Computed values

Ag$_4$I$_2$BrCl (space group I-42m) was studied in r2SCAN+rVV10, where its hull distance equals 51 meV/atom, its cohesive energy per atom equals 2.66 eV/atom, its ρ equals 5.92 g cm⁻³ and its formation energy per atom including spin-orbit coupling equals -0.351 eV/atom.

Within r2SCAN+U, Ag2FeInO4 (space group P-3m1) is found to have an unsigned quadrupole coupling constant (QCC) of In of 76.8 MHz and a frequency of the uppermost In NQR line of 12.8 MHz.

Within r2SCAN+rVV10, the 121Sb Mössbauer spectrum of In$_6$PdSb$_2$ (space group P-62m) is found to have an isomer shift at Sb nuclei (InSb standard) of -1.87 mm/s, a signed quadrupole coupling constant (QCC) of Sb of 3.82 mm/s, a V$_{zz}$ at the Sb nucleus of -8.72 ×10²¹ V/m² and an asymmetry parameter η of the Sb EFG tensor of 0.00.

Rh$_3$Fe$_2$Si (space group Cmmm) was studied in r2SCAN, where its logarithmic derivative of the magnetic moment with respect to volume equals 0.49 and its modulus of hydrostatic compression equals 217 GPa.

Within r2SCAN, Y3BO6 (space group Cmc21) is found to have a valence-band separation E$_{v1}$ − E$_{v2}$ of 0.11 eV.

Within r2SCAN+rVV10, V$_2$PtSe$_7$ (space group C2/m) is found to have a net spin moment of 0.00 μB/atom.

Cu2FeSiSe4 (space group I-42m) was studied in r2SCAN, where its maximum spin moment within an atomic sphere equals 3.28 μ_B.

Sc2Fe (space group P-1) was studied in r2SCAN, where its maximum spin moment within an atomic sphere equals 2.31 μ_B.